formula & space group & theory & remark & calculated VBM–CBM gap [eV] \\
\hline
ScTa$_{3}$O$_{6}$ & R$\bar{3}$, rhombohedral & HSE06 & without spin-orbit coupling & 0.0 \\